Simulation summary

According to r²SCAN, triclinic CaHf$_{15}$O$_{31}$ (P1) has an effective mass of holes in a direction inclined at 21° to [1$\bar{1}$$\bar{1}$] of 2.1 m₀, an effective mass of holes in a direction inclined at 21° to [1$\bar{1}$1] of 3.5 m₀ and an effective mass of holes in a direction inclined at 18° to [110] of 30 m₀.